(100) CoAl₂TeO₈ surface [#65], d_slab = 9.2 Å by HSE12s (remark: doubtful) => theoretical energy band gap 1.0 eV
(001) WMo₆ surface [#139], d_slab = 11.0 Å by DFT-PBEsol => density of states within about 0.2 eV of the Fermi energy 0.902 states/eV per atom
Au₂Al [#36] by r2SCAN+D3(BJ) => volume 17 Å^3/atom
(100) Nb₂CuSi₂ surface [#71], d_slab = 7.3 Å by WC => density of states within about 0.2 eV of the Fermi energy 0.765 states/eV per atom
(112̄0) VCoSi surface [#166], d_slab = 3.7 Å by PBEsol+DMFT (remark: doubtful: the result may owe much to the strain of another method's geometry) => max. long-lived d moment (PM state) 0.711 μB, largest instantaneous d-shell magnetic moment 2.113 μB, quasiparticle mass enhancement factor m*/m_b 1.521
ScNiCu [#107] by DFT-PBEsol => density of states within about 0.4 eV of the Fermi energy 0.702 states/eV per atom
Cu₂GeS₃ (copper germanium sulfide) [#44], Ag substituting for Ge (Ag_Ge), 1/5 substitution by DFT (r2SCAN) => density of states within about 0.4 eV of the Fermi energy 0.341 states/eV per atom
Li2CaI4 [C2/m], (110) surface, 8.6 Å film by TASK => IP 6.9 eV
(001) Ag₂Al surface [#129], d_slab = 12.0 Å by hybrid DFT (HSE06) (remark: doubtful) => work function φ 4.6 eV
scheelite-type barium tungstate [#88], Ag substituting for W (Ag_W), 1/8 substitution by hybrid DFT (HSE06) => theoretical largest energy gap near the Fermi level 2.072 eV, theoretical HOMO-LUMO gap 1.297 eV, cell spin magnetic moment 3 μB, largest on-site spin moment 0.580 μB
Cu2ZrS3, neutral S vacancy (next to 2 Cu and 2 Zr) in a sheet, 36-atom cell by r2SCAN+D3(BJ) => theoretical largest energy gap near the Fermi level 0.763 eV, theoretical HOMO-LUMO gap 0.763 eV
MgCd₃S₂Se₂ [#160], neutral Mg monovacancy (V_Mg), 32-atom supercell by DFT (r2SCAN) => mean radial shift ⟨Δr⟩ of the defect's first neighbours (negative if inward) 0.110 Å, largest atomic shift in the host crystal 0.287 Å
Ba₂CdSb₂ [#36] by HSEsol => theoretical energy band gap 1.0 eV
V3Cr4 [R3m], (11-20) surface, 6.1 Å film by DFT (r2SCAN) => average nearest-neighbor distance 2.420 Å, slab thickness d between the centres of the outermost atoms 4.141 Å, minimum distance between any two atoms 2.377 Å
V4WIr5 [P4/mmm], (101) surface, 10.8 Å film by hybrid DFT (HSE06) => theoretical energy band gap 0.0 eV
CaMgSc₄O₈ [#160] by DFT (LDA) => theoretical largest energy gap near the Fermi level 3.691 eV, theoretical HOMO-LUMO gap 3.691 eV
Ba2Se3 [Cmc21] by DFT-PBEsol => volume 31 Å^3/atom
BiInO3 [R3c], (11-20) surface, 8.8 Å film by HISS+SOC => CBM depth below vacuum 3.3 eV
Dion–Jacobson layered perovskite CsBiNb₂O₇ by PBEsol0 => theoretical largest energy gap near the Fermi level 4.757 eV, theoretical HOMO-LUMO gap 4.757 eV
ordered Mg₀.₂₅Cd₀.₇₅Se [#215] by hybrid DFT (HSE06) => mass density 4.967 g/cm^3, average nearest-neighbor distance 2.612 Å, unit-cell parameter a 6.095 Å, mean separation ⟨d⟩ between cadmium and its 4 closest neighbors 2.658 Å, mean separation ⟨d⟩ between magnesium and its 4 closest neighbors 2.585 Å
MAX-phase Ta₂GaC, Pt substituting for Ga (Pt_Ga), 1/8 substitution by DFT (r2SCAN) => unit-cell parameter a 3.114 Å, lattice constant c 13.55 Å, average distance from the impurity site to the 12 nearest atoms 2.970 Å, change in average atomic volume 0.461 %
TiWCr₂N₂ [#99] by PET-OMat-S (machine-learned potential) => lowest zone-center optical phonon frequency (negative if imaginary) 129.9 cm^-1
A15 Nb3Al [Pm-3n], Au substituting for Nb, 1 in 24 by DFT (r2SCAN) => substitutional energy -0.7 eV
Ga4Al3As7 [Imm2], neutral Ga vacancy (site 2 of 4), 28-atom cell, from the pure elements by DFT (r2SCAN) (remark: doubtful: it includes the strain energy of another functional's geometry) => formation energy E_f 4.0 eV